Task: estimate the HSE06 + one-dimensional multiphonon theory result for an oxygen-site vacancy adjacent to sulfur incorporated on the oxygen sublattice in monoclinic HfO₂ (P2₁/c, No. 14) (on the O site with 3 Hf neighbours at a mean 2.08 Å and the O site with 3 Hf neighbours at a mean 2.08 Å, net spin 1 μB at charge +1 and 0 μB at charge 0, in a metastable form at charge 0) (remark: other routes probably dominate; depends on where the coupling is taken; such values missed their lab check badly, and real capture can be far faster).
Answer: direct multiphonon electron capture cross-section at 300 K, charge state +1 2.7e-18 cm², direct multiphonon electron capture cross-section at 150 K, charge state +1 3.8e-18 cm², direct multiphonon electron capture cross-section at 450 K, charge state +1 2.3e-18 cm², electron trapping coefficient at 300 K via direct multiphonon emission, trap charge state +1 prior to capture 2.5e-11 cm³/s and E_a of the electron capture cross section around 300 K, defect initially in charge state +1 -0.01 eV

Q: What does HISS + one-dimensional multiphonon theory with HSE06 coupling give for a gallium-site vacancy adjacent to beryllium incorporated on the gallium sublattice in GaN (net spin 1 μB at charge +1 and 0 μB at charge 0, in a metastable form at charge 0) (remark: the same atoms are lower as another defect; other routes probably dominate; such values missed their lab check badly, and real capture can be far faster)?
A: The direct multiphonon electron capture cross-section at 300 K, charge state +1 is 6e-20 cm².